According to optB88-vdW//rev-vdW-DF2, cyclo[C(CH<sub>2</sub>)CHCHCHCH]* + O* → cyclo[C(CH)CHCHCHCH]* + OH* on Ir(111) (remark: the same calculation in rev-vdW-DF2 missed its lab check) has an E<sub>act</sub> vs. separately adsorbed reactants of 1.60 eV.
At the rev-vdW-DF2 level, the reaction Ru(OH)* + H* → Ru* + H2O* on Ru/Si-terminated CsCl-type RuSi(110) (remark: this method missed its lab check; the saddle is only one stage's, and another may be higher; DFT didn't follow the whole path) shows an E<sub>act</sub> vs. separately adsorbed reactants of 1.00 eV.
At the rev-vdW-DF2 level, the reaction NH3* + Cl* → NH2* + HCl* on N-terminated ε-TaN(10-11) (remark: this method missed its lab check; freeing the products takes more than this barrier; only an estimate, as no saddle converged; a reactant or product has no intact minimum) shows an E<sub>act</sub> vs. separately adsorbed reactants of 2.00 eV.
According to rev-vdW-DF2, the reaction Ru(acac)2(CO)2* + O* → Ru(acac)2(CO)* + CO2* on Ru(10-15) (acac: acetylacetonate) (remark: this method missed its lab check; only an estimate, as no saddle converged) has an E<sub>act</sub> vs. separately adsorbed reactants of 1.59 eV.
At the optB88-vdW//rev-vdW-DF2 level, the reaction MoO2Br2* + Si* → MoO2Br* + SiBr* on Mo(110) (remark: the same calculation in rev-vdW-DF2 missed its lab check; a lower path, on which other bonds change too, may exist) shows an E<sub>act</sub> vs. separately adsorbed reactants of 1.16 eV.
According to optB88-vdW//rev-vdW-DF2, the reaction H2* + Cl* → HCl* + H* on Si-terminated Mo3Si(110) (remark: the same calculation in rev-vdW-DF2 missed its lab check; the top lies below the separated reactants or products) has an E<sub>act</sub> vs. separately adsorbed reactants of 0.99 eV.
According to r2SCAN+rVV10//rev-vdW-DF2, the reaction of adsorbed MoO(OH) with adsorbed H to produce adsorbed MoO and H<sub>2</sub>O on the Mo/N-terminated (001) surface of β-Mo<sub>2</sub>N (remark: the same calculation in rev-vdW-DF2 missed its lab check; the program warned about an electronic state; the saddle is only one stage's, and another may be higher; DFT didn't follow the whole path) has an E<sub>act</sub> vs. separately adsorbed reactants of 2.37 eV.
At the optB88-vdW//rev-vdW-DF2 level, the Langmuir–Hinshelwood reaction between Al(CH3CH(CH2)CH3)3* and TiI4* giving Al(CH3CH(CH2)CH3)3I* and TiI3* on an Al-terminated γ-TiAl(110) slab (remark: the same calculation in rev-vdW-DF2 missed its lab check; an adsorbed state has a lower form, perhaps behind a barrier; the program warned about an electronic state; close to its periodic image, so may depend on the cell's size; a lower minimum lies just before the saddle; only an estimate, as no saddle converged; the top lies below the separated reactants or products) shows an E<sub>act</sub> vs. separately adsorbed reactants of -0.79 eV.
According to RPBE//rev-vdW-DF2, the reaction Co(tmeda)Cl2* + SiCl3* → Co(tmeda)Cl* + SiCl4* on Si-terminated CoSi2(111) (tmeda: tetramethylethylenediamine) (remark: close to its periodic image, so may depend on the cell's size; further bonds break past the saddle) has an E<sub>act</sub> vs. separately adsorbed reactants of 0.72 eV.
According to r2SCAN+rVV10//rev-vdW-DF2, H<sub>2</sub>_ads + Br_ads -> HBr_ads + H_ads on Al<sub>3</sub>Ta(110) (Al-terminated) (remark: the same calculation in rev-vdW-DF2 missed its lab check) has an E<sub>act</sub> vs. separately adsorbed reactants of 1.60 eV.
According to optB88-vdW//rev-vdW-DF2, the surface reaction H<sub>2</sub>O(ads) + Cl(ads) → HCl(ads) + OH(ads) on W(110) (remark: the same calculation in rev-vdW-DF2 missed its lab check) has an E<sub>act</sub> vs. separately adsorbed reactants of 1.40 eV.
At the rev-vdW-DF2 level, the conversion of surface-bound RhCl(PF3)2 and Al(CH3)2 into surface-bound Al(CH3)2Cl and Rh(PF3)2 on Rh(211) (remark: this method missed its lab check; a bond is so stretched that an adsorbate may be little more than its pieces; the barrier may be far too high, as the path may not begin at the reactant's lowest pose; only an estimate, as no saddle converged) shows an E<sub>act</sub> vs. separately adsorbed reactants of 0.88 eV.
According to RPBE//rev-vdW-DF2, the reaction NiCl2* + SiI3* → NiCl* + SiClI3* on Ni/Si-terminated NiSi(111) (remark: further bonds break past the saddle; the top lies below the separated reactants or products) has an E<sub>act</sub> vs. separately adsorbed reactants of 0.44 eV.
According to r2SCAN+rVV10//rev-vdW-DF2, the elementary step TiHCl<sub>3</sub>(ads) + H(ads) → TiCl<sub>3</sub>(ads) + H<sub>2</sub>(ads) on the Al-terminated (110) surface of Al<sub>3</sub>Ti (remark: the same calculation in rev-vdW-DF2 missed its lab check; the saddle is only one stage's, and another may be higher; DFT didn't follow the whole path) has an E<sub>act</sub> vs. separately adsorbed reactants of 0.93 eV.
According to r2SCAN+rVV10//rev-vdW-DF2, the reaction Ti(N(CH3)2)2* + H* → Ti(N(CH3)2)* + HN(CH3)2* on Si-terminated C49-TiSi2(021) (axes a < c < b) (remark: the same calculation in rev-vdW-DF2 missed its lab check; the saddle is only one stage's, and another may be higher; DFT didn't follow the whole path) has an E<sub>act</sub> vs. separately adsorbed reactants of 1.64 eV.
At the RPBE//rev-vdW-DF2 level, the surface step Ti(NH<sub>2</sub>)Cl<sub>2</sub>* + H* → Ti(NH<sub>2</sub>)Cl* + HCl* on the N/Ti-terminated (100) face of TiN (remark: only an estimate, as no saddle converged; a reactant or product has no intact minimum) shows an E<sub>act</sub> vs. separately adsorbed reactants of 1.93 eV.